Simulation summary

compound	space group	theory	result
C₄Si₃Ti	P3m1	GGA-PBE	lattice constant a 3.140 Å; lattice constant c 10.45 Å; density 3.353 g/cm³; mean distance to the nearest neighbour 1.915 Å
CdZn3S3Se	P3m1	GGA-PBEsol	lowest optical phonon at the zone centre (negative if imaginary) 37.67 cm⁻¹
O₆SnTi₂	C2	r²SCAN	theoretical band gap 4.18 eV
Ge₂N₄Si	R3m	GGA-PBEsol	mean electron mass 0.37 electron masses